Task: estimate the r²SCAN+rVV10 shifted to the HSE06 gap result for LaPbNaBr6 [P-31c, no. 163].
Answer: refractive index at 589 nm (across c) 2.01 and refractive index at 589 nm (along c) 1.99

Q: What does r²SCAN shifted to the HSE06 gap give for Li2AlCO7P [P21/m, no. 11]?
A: The refractive index at 589 nm (along b) is 1.52, the refractive index at 589 nm (nearly perpendicular to the bc plane) is 1.59 and the refractive index at 589 nm (at 5° from c) is 1.61.

Q: What does r²SCAN+U shifted to the HSE06 gap give for Mn4Ce4O11 [Pm, no. 6]?
A: The refractive index at 589 nm (at 3° from b) is 2.28, the refractive index at 589 nm (at 44° from a) is 2.81 and the refractive index at 589 nm (at 44° from c) is 2.90.

Q: What does r²SCAN shifted to the HSE06 gap give for LiRuF5 [C2/c]?
A: The refractive index at 589 nm (along b) is 1.66, the refractive index at 589 nm (nearly perpendicular to the bc plane) is 1.71 and the refractive index at 589 nm (at 4° from c) is 1.85.

Task: estimate the r²SCAN+rVV10 shifted to the HSE06 gap result for C4H10I3NOPb [P212121, no. 19].
Answer: refractive index at 589 nm (along a) 2.20, refractive index at 589 nm (along b) 2.16 and refractive index at 589 nm (along c) 2.07

Task: estimate the r²SCAN+rVV10 shifted to the HSE06 gap result for PuScRbCl6 [P-31c, no. 163].
Answer: refractive index at 589 nm (across c) 0.16 and refractive index at 589 nm (along c) 1.75

Task: estimate the r²SCAN shifted to the HSE06 gap result for Cu4La4K2S9 [C2/m, no. 12].
Answer: refractive index at 589 nm (at 32° from c) 2.61, refractive index at 589 nm (at 50° from a) 2.66 and refractive index at 589 nm (along b) 2.70

Task: estimate the r²SCAN+rVV10 shifted to the HSE06 gap result for RbH2SBr [Pmma].
Answer: refractive index at 589 nm (along a) 1.59, refractive index at 589 nm (along b) 1.67 and refractive index at 589 nm (along c) 1.68

Task: estimate the r²SCAN+rVV10 shifted to the HSE06 gap result for Bi3GdO4Br4 [P4mm, no. 99].
Answer: refractive index at 589 nm (across c) 2.52 and refractive index at 589 nm (along c) 2.33

Q: What does r²SCAN+rVV10 shifted to the HSE06 gap give for Bi3Mg2Sr2 [C2/m, no. 12]?
A: The refractive index at 589 nm (at 60° from c) is 3.68, the refractive index at 589 nm (along b) is 3.84 and the refractive index at 589 nm (at 25° from a) is 3.98.

Task: estimate the r²SCAN+rVV10 shifted to the HSE06 gap result for C34H30N4O12 [P-1].
Answer: refractive index at 589 nm (at 20° from a) 1.60, refractive index at 589 nm (at 47° from c) 2.03 and refractive index at 589 nm (at 38° from b) 2.37

Task: estimate the r²SCAN+rVV10 shifted to the HSE06 gap result for PdCs2BrCl5 [I4mm, no. 107].
Answer: refractive index at 589 nm (across c) 2.22 and refractive index at 589 nm (along c) 2.36

Task: estimate the r²SCAN shifted to the HSE06 gap result for PuCeO5 [C2/c, no. 15].
Answer: refractive index at 589 nm (perpendicular to the bc plane) 2.34, refractive index at 589 nm (along c) 2.62 and refractive index at 589 nm (along b) 2.69

Q: What does r²SCAN+rVV10 shifted to the HSE06 gap give for MgGeS3 [P21/c, no. 14]?
A: The refractive index at 589 nm (along b) is 2.23, the refractive index at 589 nm (at 25° from c) is 2.24 and the refractive index at 589 nm (at 29° from a) is 2.27.

Q: What does r²SCAN shifted to the HSE06 gap give for Ta2RaK2O7 [I4/mmm, no. 139]?
A: The refractive index at 589 nm (across c) is 2.01 and the refractive index at 589 nm (along c) is 2.05.

Q: What does r²SCAN+rVV10 shifted to the HSE06 gap give for CH8BLiN2O [C2/c, no. 15]?
A: The refractive index at 589 nm (at 55° from c) is 1.50, the refractive index at 589 nm (along b) is 1.60 and the refractive index at 589 nm (at 26° from a) is 1.63.

Task: estimate the r²SCAN+rVV10 shifted to the HSE06 gap result for Bi2Ba3Se6 [C2/m, no. 12].
Answer: refractive index at 589 nm (at 19° from c) 3.15, refractive index at 589 nm (at 22° from a) 3.35 and refractive index at 589 nm (along b) 3.75

Q: What does r²SCAN+U+rVV10 shifted to the HSE06 gap give for C12H18Mn3N4O18 [P-1]?
A: The refractive index at 589 nm (at 29° from a) is 1.53, the refractive index at 589 nm (at 10° from c) is 1.84 and the refractive index at 589 nm (at 33° from b) is 1.89.

Task: estimate the r²SCAN+U shifted to the HSE06 gap result for AgV2P3O11 [C2/c, no. 15].
Answer: refractive index at 589 nm (at 13° from a) 1.78, refractive index at 589 nm (along b) 1.84 and refractive index at 589 nm (at 11° from c) 1.90

Task: estimate the r²SCAN shifted to the HSE06 gap result for AuKCsF6 [Cm, no. 8].
Answer: refractive index at 589 nm (at 14° from c) 1.66, refractive index at 589 nm (along b) 1.69 and refractive index at 589 nm (at 14° from a) 1.81

Task: estimate the r²SCAN+U shifted to the HSE06 gap result for Fe2Ag5F12 [C2/m, no. 12].
Answer: refractive index at 589 nm (along b) 0.79, refractive index at 589 nm (nearly perpendicular to the ab plane) 1.99 and refractive index at 589 nm (at 3° from a) 2.62

Q: What does r²SCAN+rVV10 shifted to the HSE06 gap give for Si3PH9 [P21/c, no. 14]?
A: The refractive index at 589 nm (at 33° from c) is 1.82, the refractive index at 589 nm (along b) is 1.87 and the refractive index at 589 nm (at 36° from a) is 1.88.

Q: What does r²SCAN+U shifted to the HSE06 gap give for Bi2MnF8 [C2/m]?
A: The refractive index at 589 nm (at 55° from a) is 1.83, the refractive index at 589 nm (at 7° from b) is 1.85 and the refractive index at 589 nm (at 35° from c) is 1.85.

Task: estimate the r²SCAN+U shifted to the HSE06 gap result for FeRb2F5 [Pnma, no. 62].
Answer: refractive index at 589 nm (along a) 1.51, refractive index at 589 nm (along b) 1.52 and refractive index at 589 nm (along c) 1.51

Task: estimate the r²SCAN shifted to the HSE06 gap result for copper niobate [Pbcn, no. 60].
Answer: refractive index at 589 nm (along a) 2.26, refractive index at 589 nm (along b) 2.23 and refractive index at 589 nm (along c) 2.19

Q: What does r²SCAN+rVV10 shifted to the HSE06 gap give for protactinium pentafluoride [I4/m, no. 87]?
A: The refractive index at 589 nm (across c) is 1.62 and the refractive index at 589 nm (along c) is 1.52.

Q: What does r²SCAN+rVV10 shifted to the HSE06 gap give for CrGeSe3 [R-3]?
A: The refractive index at 589 nm (across c) is 3.90 and the refractive index at 589 nm (along c) is 3.29.

Task: estimate the r²SCAN+rVV10 shifted to the HSE06 gap result for YbNa3Cl6 [R3, no. 146].
Answer: refractive index at 589 nm (across c) 1.62 and refractive index at 589 nm (along c) 1.63

Q: What does r²SCAN+rVV10 shifted to the HSE06 gap give for C14H14Cl2N4Zn [P21, no. 4]?
A: The refractive index at 589 nm (at 16° from a) is 1.71, the refractive index at 589 nm (along b) is 1.79 and the refractive index at 589 nm (at 22° from c) is 1.86.

Q: What does r²SCAN+rVV10 shifted to the HSE06 gap give for K2LaPrS4 [P2/m]?
A: The refractive index at 589 nm (perpendicular to the ab plane) is 2.16, the refractive index at 589 nm (along a) is 2.31 and the refractive index at 589 nm (along b) is 2.31.

Task: estimate the r²SCAN shifted to the HSE06 gap result for Y3CuGeSe7 [P63].
Answer: refractive index at 589 nm (across c) 3.13 and refractive index at 589 nm (along c) 3.05

Task: estimate the r²SCAN shifted to the HSE06 gap result for Rh3Ba2O8 [C2/m, no. 12].
Answer: refractive index at 589 nm (at 29° from b) 2.69, refractive index at 589 nm (at 26° from a) 1.97 and refractive index at 589 nm (at 22° from c) 3.56